Computed values

TaN(100) (cubic, clean, distorted), surface Ta atom (bonded to 5 N, and to O of the adsorbate; 0.7 Å below the adsorbate-free surface's top heavy atom; one of 2 alike) beside intact adsorbed acetylacetone (enol), θ = 0.65 nm⁻²; r2SCAN+rVV10 (remark: the thin slab distorts; the surface is metastable, as it has a lower form; at best metastable, as a reacted form is lower); min. Ta-N bond distance: 2.18 Å; max. Ta-N bond distance: 2.23 Å; substrate–adsorbate bond distance d(Ta–O): 2.23 Å